{"compound": "reaction [Hf(OH)4(H2O)2] + HSO4⁻ + H⁺ ⇌ [Hf(SO4)(OH)2(H2O)3] + H2O in aqueous solution", "system": "ligand, in any protonation state: sulfate", "method": "PBE0-D3(BJ)/SMD//B3LYP-D4 with no outer waters and a literature proton hydration energy", "remark": "not checked against measurements, and ωB97M-V/SMD's mean absolute error on binding constants is 8.1 log units", "decadic logarithm of K_eq at 25 °C": 12.3}
{"compound": "aqueous cleavage of the In-O bond of In(OH)2(H2O)-OZn(OH)(H2O)2 (a cluster model of an oxide of In, Ga, Zn or Sn, such as IGZO or ITO) by OH⁻", "system": "3 further explicit waters, etchant at 1 mol/L, hydrolysis", "method": "r2SCAN-D4/SMD//B3LYP-D4", "remark": "this method missed its lab check; the change with temperature is unreliable; the metal has fewer neighbors than in many solids, so may react far more easily than its film; the metal may hold too few waters; ωB97M-V's barriers on metals are below measured ones; forms with a further bridge, which can be much lower, were left out", "decadic logarithm of the Eyring–Polanyi rate per bond in s⁻¹ at 80 °C with etchant at 1 mol dm⁻³": 6.8}